[r²SCAN with spin–orbit coupling] triclinic ZnInAlTe2Se2 [#1]: spin splitting ΔEVB = 13 meV, valence-band spin-splitting coefficient α = 0.33 eV Å, conduction-band spin splitting = 10 meV, conduction band spin splitting parameter αc = 0.45 eV Å
[r²SCAN with spin–orbit coupling] monoclinic Ba2Sr2Sb3 [#12]: spin splitting ΔEVB = 0.00 meV, valence-band spin-splitting coefficient α = 0.00 eV Å, conduction-band spin splitting = 0.00 meV, conduction band spin splitting parameter αc = 0.00 eV Å
[r²SCAN with spin–orbit coupling] tetragonal CsRbCdCl4 [#107]: spin splitting ΔEVB = 0.00 meV, conduction-band spin splitting = 0.00 meV
[r²SCAN with spin–orbit coupling] monoclinic SrSnSe2 [#14]: spin splitting ΔEVB = 0.00 meV, valence-band spin-splitting coefficient α = 0.00 eV Å, conduction-band spin splitting = 0.00 meV, conduction band spin splitting parameter αc = 0.00 eV Å
[r²SCAN with spin–orbit coupling] CaIn2Te4 [Cccm]: spin splitting ΔEVB = 0.00 meV, valence-band spin-splitting coefficient α = 0.00 eV Å, conduction-band spin splitting = 0.00 meV, conduction band spin splitting parameter αc = 0.00 eV Å
[r²SCAN with spin–orbit coupling] Cs3LaBi2S6 [C2/m]: spin splitting ΔEVB = 0.00 meV, valence-band spin-splitting coefficient α = 0.00 eV Å, conduction-band spin splitting = 0.00 meV, conduction band spin splitting parameter αc = 0.00 eV Å
[r²SCAN with spin–orbit coupling] monoclinic NaPaGeO5 [#15]: spin splitting ΔEVB = 0.00 meV, valence-band spin-splitting coefficient α = 0.00 eV Å, conduction-band spin splitting = 0.00 meV, conduction band spin splitting parameter αc = 0.00 eV Å
[r²SCAN with spin–orbit coupling] olivine cadmium orthogermanate: spin splitting ΔEVB = 0.00 meV, valence-band spin-splitting coefficient α = 0.00 eV Å, conduction-band spin splitting = 0.00 meV, conduction band spin splitting parameter αc = 0.00 eV Å